Computed values

orthorhombic LiCa5Ag5Sn in No. 44 / hybrid DFT (HSE06) / formation energy from the elements: -0.30 eV/atom
triclinic PdS2Br6 in No. 2, at 2 GPa / rev-vdW-DF2 / theoretical VBM–CBM gap: 0.73 eV
Mg6Pd8PbAs in P2/m / DFT (r2SCAN) / V/N: 16.2 Å^3/atom
triclinic ZnSnGePAs in No. 1, -1% biaxial strain in the (001) plane / DFT (r2SCAN) / distance from Sn to its farthest first-shell neighbor: 2.673 Å / out-of-plane strain normal to (001): 0.525 %
monoclinic AlAsS2 in No. 13 / DFT (r2SCAN) / shortest As–neighbor distance in the first coordination shell: 2.527 Å / distance from As to its farthest first-shell neighbor: 2.527 Å
trigonal Zr6Ge2N in No. 162 / hybrid DFT (HSE06) / K_0: 107 GPa
MoReS2Te2 in Imm2 / DFT-PBEsol / V/N: 21.3 Å^3/atom
Pd3Ni3GeSi5 in P4mm / hybrid DFT (HSE06) / theoretical VBM–CBM gap: 0.00 eV
CoCu4Al5 in C2/m / SCAN+rVV10 / density of states within about 0.2 eV of the Fermi energy: 0.316 states/eV per atom
orthorhombic TiAg6Al in No. 25 / MGGAC / optical reflectivity at a wavelength of 589 nm: 63.06 % / 589 nm refractive index: 3.219 / optical constant k at λ = 589 nm: 4.131 / 193 nm refractive index: 1.110 / optical constant k at λ = 193 nm: 1.692
cubic HfPt2Al in No. 225 / DFT-PBEsol / V/N: 16.3 Å^3/atom
orthorhombic InScN2 in No. 26 / TPSS / V/N: 15.2 Å^3/atom
rhombohedral Ga4Al3P6As in No. 160 / PET-OMAD-S (machine-learned potential) / V/N: 20.6 Å^3/atom
orthorhombic Ag10Au2In3Bi in No. 47 / MACE-MPA-0 (machine-learned potential) / modulus of rigidity (Hill average): 15.72 GPa / Young's modulus E in the Hill approximation: 43.96 GPa / Poisson's ratio (Hill): 0.398 / polycrystalline longitudinal elastic wave velocity v_l: 2.946 km/s / v_t (polycrystal): 1.211 km/s / Debye temperature from elastic wave velocities: 151.3 K
CeFeSi in P4/nmm, +2.25% biaxial strain in the (001) plane, other dimensions held / DFT-PBEsol / spin polarization near the Fermi level: 40.57 % / largest local magnetic moment (spin contribution): 0.253 μ_B / strain energy: 14.59 meV/atom / average in-plane stress (tensile positive): 5.784 GPa
trigonal Ba3As2S8 in No. 164 / DFT-PBEsol / K_0: 37 GPa